DFT results

Crystal & Case & Theory & Remark & Electron affinity [eV] \\
\hline
ordered Bi$_2$Se$_{0.5}$Te$_{2.5}$ & sheet, +2% uniaxial strain along a shortest lattice vector & PBE & doubtful & 4.8 \\